DFT results

HSE06 hybrid DFT predicts that intermetallic Pt4PdZn5 (110) (space group No. 123) (4.0 Å film) has a work function of 4.72 eV. HISS predicts that a 2D sheet of RuTlOCl4 has a work function of 7.34 eV. r2SCAN meta-GGA gives the (0001) surface of Ag4CuS2 (space group R-3m) (14.2 Å film) a work function of 4.58 eV. HSE06 hybrid DFT predicts that a slab cut parallel to the (110) plane of intermetallic MgPd2Cu (about 11 Å thick, with Mn for the outermost Cu) has a work function of 4.21 eV. r2SCAN meta-GGA gives a slab cut parallel to the (010) plane of ytterbium palladium silicide YbPd2Si (about 10 Å thick, with Au for the outermost Pd) a work function of 4.41 eV. DFT (PBEsol) gives a slab cut parallel to the (101) plane of intermetallic RuIrCu (about 10 Å thick, with Ag for the outermost Cu) a work function of 4.71 eV. vdW-DF-C09 predicts that a (10-10) film of TiCoGe (about 10 Å thick (on the ordered crystal's own axes)) has a work function of 4.60 eV. r2SCAN meta-GGA predicts that intermetallic ScHf2Rh4Zn (10-10) (space group No. 166) (3.9 Å film) has a work function of 3.76 eV.